{"compound": "yttrium palladium boride (YPd₃B₂)", "space_group": "P6/mmm", "method": "r2SCAN", "volume [Å³/atom]": 13.8}
{"compound": "potassium zirconium gallium telluride (KZr₂Ga₂Te₂)", "space_group": "I4/mmm", "method": "r2SCAN", "bulk modulus [GPa]": 55}
{"compound": "NaCuFe4O8", "space_group": "R3m", "method": "r2SCAN", "volume [Å³/atom]": 10.9}
{"compound": "lanthanum cobaltite", "space_group": "Pnma", "experiment": "LaCoO3 (R-3c): density 7280 kg/m³ (298 K, theoretical density from lattice constants)", "method": "r2SCAN", "density [g/cm³]": 7.17, "energy above competing phases [meV/atom]": -20, "cohesive energy [eV/atom]": 5.99}
{"compound": "barium copper cadmium oxide (BaCu₄CdO₄)", "space_group": "C222₁", "method": "r2SCAN", "density [g/cm³]": 6.04, "energy above competing phases [meV/atom]": 40, "cohesive energy [eV/atom]": 4.11}
{"compound": "sodium indium selenide (NaInSe₂)", "space_group": "R3̄m", "method": "DD-RSH-CAM with spin-orbit coupling", "calculated excess of the least direct gap over the band gap by DD-RSH-CAM [eV]": 0.19}
{"compound": "Na2MgPb", "space_group": "P63/mmc", "method": "PBE", "density [g/cm³]": 3.91, "energy above competing phases [meV/atom]": -28, "cohesive energy [eV/atom]": 1.80, "states at Fermi level [per eV per atom]": 0.05}
{"compound": "rubidium tin vanadium selenide (RbSnVSe₄)", "space_group": "P2₁", "method": "HSE06", "calculated least direct gap [eV]": 1.90}
{"compound": "C₄N₄Na₆", "space_group": "C2/m", "method": "r2SCAN", "energy above competing phases [meV/atom]": 44}
{"compound": "ordered Ga₀.₅Al₀.₅P", "space_group": "I4̄2d", "method": "r2SCANh", "volume [Å³/atom]": 20.4}
{"compound": "YWO4", "space_group": "P-1", "method": "r2SCANh", "calculated least direct gap [eV]": 2.08, "density [g/cm³]": 7.16, "energy above competing phases [meV/atom]": 96}
{"compound": "Na2IrO3", "space_group": "C2/m", "experiment": "ordered moment 0.22 μB (for Ir, zigzag order, neutron diffraction)", "method": "r2SCAN", "remark": "the magnetic order is undecided", "largest atomic moment [μB]": 0.45, "magnetisation [T]": 0.00, "size of the spin polarisation at Fermi level [%]": 0.0, "lead of parallel spins over the best other order [meV per magnetic atom]": -1}
{"compound": "samarium oxide", "space_group": "R3̄c", "experiment": "Sm2O3 (phase not stated): density 7.11 g/cm³", "method": "r2SCAN", "density [g/cm³]": 7.29, "energy above competing phases [meV/atom]": 49}
{"compound": "LaNi₈ intermetallic", "space_group": "R3̄m", "method": "r2SCAN", "volume [Å³/atom]": 13.1}
{"compound": "sodium chromium oxide (Na₂CrO₃)", "space_group": "C2/c", "method": "r2SCAN+U", "formation energy [eV/atom]": -2.05}
{"compound": "B₂MnO₆Zr", "space_group": "R3̄", "method": "PBE", "net magnetic moment [μB/atom]": 0.00}